In<sub>5</sub>As<sub>3</sub>Sb<sub>2</sub> (I-4m2), (100) facet, 4.4 Å slab by r2SCAN meta-GGA -> surface formation energy 0.42 J m⁻²
monoclinic HfO2 (P21/c), (001) surface, 10.3 Å film by MACE-MPA-0 (machine-learned potential) -> surface formation energy 1.19 J m⁻²
Mg<sub>2</sub>SnSiO<sub>6</sub> (Cc) by rSCAN (remark: doubtful: it includes the strain energy of another functional's geometry) -> E<sub>f</sub> -2.61 eV atom⁻¹
MgCdIn<sub>4</sub>O<sub>8</sub> (F-43m) by MACE-MPA-0+D3(BJ) (machine-learned potential) -> K<sub>0</sub> 132 GPa